Formula, System, Theory, Remark, Segregation energy of Y dopants from mid-film sites (negative if energetically favourable) [eV per Y]
a free-standing (-111) film of 6 cation layers cut from monoclinic (P21/c) Hf0.5Zr0.5O2, "Hf and Zr in alternate planes, 2×1 cell, bare, doped with 2 Y for Hf and 1 O vacancy per 88 Å² cell, dopants in the second cation layer", r2SCAN on r2SCAN+rVV10 geometries, the same calculation in r2SCAN+rVV10 missed its lab check; includes a move of the O vacancy to the surface, -0.288